Computed values

With PBEsol on r2SCAN geometries, we obtain for Mo on Ir's site at the antiphase boundary on (110) in IrAl (Pm-3m) (with a shift of 1/2[1-11], after sliding sideways from the ideal structure) (remark: not checked against measurements; the reference site may not be converged; the guest's magnetic state differs between sites) a segregation energy (on the site nearest the fault plane, negative if bound) of 0.484 eV. With hybrid DFT (HSE06), we obtain for N on O's site in monoclinic ZrO2 (P21/c) (in its lowest form at each charge) (remark: not checked against measurements) a transition level above valence band (+4/+2) of 1.51 eV, a pressure coefficient of the transition level's height above the valence band (+4/+2) of -17 meV/GPa and a pressure coefficient of the transition level's depth below the conduction band (+4/+2) of 13 meV/GPa. Calculations on the elementary step CH2CHC* + O* → CHCHC* + OH* on Ir(111) with RPBE//rev-vdW-DF2 (remark: not checked against measurements) yield a reaction energy (each species adsorbed separately) of 0.40 eV. With DFT (r2SCAN), we obtain for a Ga atom (bonded to 4 O; 2.68 Å from the defect) at an O vacancy holding one H (charge +1; as H on metal; the missing O was bonded to 1 In, 1 Ga and 2 Zn; nearest metals In at 2.0 Å, Zn at 2.3 Å, Zn at 2.4 Å, Ga at 2.7 Å and Zn at 3.5 Å) in amorphous phase of In-Ga-Zn-O with 1:1:2 cation stoichiometry (remark: not checked against measurements; a learned potential made the glass; includes a lasting rearrangement of the glass; without the cell's charged background, about 0.2 eV higher per unit of positive charge; with the core hole its sign may differ) an initial-state Ga 1s binding-energy shift (relative to its element's mean in the defect-free film) of 0.16 eV and an initial-state Ga 1s binding-energy shift (relative to the same atom without the defect) of -0.22 eV. Calculations on Ni(100) with adsorbed HfCl4 and no other surface species or termination layer (adsorbed without dissociation, 1.04/nm²) with rev-vdW-DF2 yield a shortest bond from adsorbate Hf to surface Ni of 2.30 Å. Calculations on HfCl4 adsorbed on bare β-Si3N4(0001) (coverage 0.67 per nm², intact) with RPA@PBEsol//r2SCAN+rVV10 (remark: not checked against measurements; partly dissociated, with a bond stretched by over 18%; the surface is metastable, as it has a lower form) yield an adsorption energy (negative if bound) of -5.72 eV. Calculations on gaseous SiMe2Cl2 (name: dichlorodimethylsilane) with CCSD(T)//ωB97X-D3(BJ) (remark: the ion is at best metastable) yield an adiabatic electron affinity of -0.18 eV. Calculations on the reaction GaCl3(g) → GaCl2* + Cl* (dissociative adsorption) at the two atoms of one dimer (bare As and bare As) on GaAs(001)-β2(2×4), clean (top dimer, 2.55 nm² surface cell) with ωB97M-V//r2SCAN+rVV10 (remark: not checked against measurements) yield an adsorption energy before reaction (negative if bound) of -1.68 eV and a reaction energy (from the separated reactants to the product) of -0.87 eV. Calculations on a Ga atom (bonded to 4 O; 3.00 Å from the defect) at an O vacancy holding two H (charge 0; as two H on metals; the missing O was bonded to 1 In and 2 Ga; nearest metals Ga at 1.8 Å, In at 2.1 Å, Ga at 2.9 Å, Ga at 3.0 Å and Ga at 3.3 Å) in amorphous indium-gallium oxide (1:1 In:Ga) with DFT (r2SCAN) (remark: not checked against measurements; a learned potential made the glass; includes a lasting rearrangement of the glass; with the core hole its sign may differ) yield an initial-state Ga 1s binding-energy shift (relative to its element's mean in the defect-free film) of -0.15 eV and an initial-state Ga 1s binding-energy shift (relative to the same atom without the defect) of -0.05 eV. Calculations on Mo substituting for Si at the coincidence interface of tetragonal MoSi2(110) with Ti(0001) (0.71 nm² per antisite atom, 4:9 coincidence of surface unit cells, 0.1° in-plane rotation, strain in Ti of 2.8% and 2.5%) with DFT (PBEsol) (remark: the same calculation in r2SCAN missed its lab check; an idealized interface, with no sites tried inside the Ti; a lower, rearranged form isn't counted; the conductor would break within itself first) yield a Rice-Wang change in the work of separation per antisite atom (negative if embrittling) (antisite atom on the MoSi2 fracture surface) of -0.62 eV. Calculations on the reaction Mo(CH2CHCH2)Cp(CO)2* → MoCp(CO)2* + CH2CHCH2* on Mo(110) precovered with 1.7 CH2CHCH2 per nm² (periodic surface cell of 1.75 square nanometres) with harmonic transition-state theory on r2SCAN+rVV10//rev-vdW-DF2 (remark: the same calculation in rev-vdW-DF2 missed its lab check on clean surfaces' barriers; may be too fast, as any rise to the separated fragments isn't counted) yield a log10 of the reaction probability per collision from the gas (300 °C, if the layer doesn't block it) of 0.0. Calculations on an As-on-Sn substitution in rutile tin dioxide (in the q = +1 charge state) with hybrid DFT (HSE06) yield an on-site force constant of As (softest direction) of 24.3 eV/Å², an on-site force constant of As (intermediate direction) of 26.7 eV/Å² and an on-site force constant of As (stiffest direction) of 35.5 eV/Å². With HSE06 on r2SCAN geometries, we obtain for P63mc 4H-SiC with 6.25% P occupancy of the Si sublattice (3.0×10²¹ cm⁻³) (neutral dopants periodically arranged on quasi-cubic sites (4 C neighbors, symmetry 3m), undoped lattice constants from r2SCAN, SOC omitted) (remark: not checked against measurements) a calculated band gap of the undoped host of 3.137 eV. Calculations on the reaction Si-O + H2O → Si-OH + H-O of one molecule with one Si-O bond in non-crystalline SiOCN with 11 atom % H (represented by Si40O40N18C10H14) (a single 1.65 Å bond, picked for its low TS energy, between the attacked Si (bound to 2 O, 2 N) and the leaving O (bound to 2 Si, bond angle 134°)) with r2SCAN+rVV10 (remark: not checked against measurements; the glass is a bond-switching model) yield an energy of the molecule beside the bond before it reacts (relative to the free gas and the empty glass) of -0.65 eV. Calculations on the aqueous cleavage of the Si-N bond of Si(NH2)3-NH2 (a cluster model of silicon nitride) by H2PO4⁻ (3 further explicit waters, etchant at 1 mol/L, a second alternative to the lowest path found, associative path) with ωB97M-V/SMD//B3LYP-D4 (remark: this method missed its lab check; ωB97M-V's Si-N barriers are far below those from measured etch rates) yield a Gibbs energy barrier at 25 °C (largest rise from the reactants or any minimum reached first) of 34.5 kJ/mol. Calculations on an ordered monolayer of the alkene C20H40 (Si-H* + R-CH=CH2 → Si-CH2CH2R*, R = octadecyl) on 2×1 reconstruction of Si(100) with one H at each end of every dimer (molecules packed at 3.38 per nm², 2 to a cell) with r2SCAN+rVV10 on rev-vdW-DF2 geometries (remark: this kind of calculation missed its lab check; such changes were mostly too negative) yield a change in work function on coating (the step in the vacuum level, with no band bending) of -0.71 eV.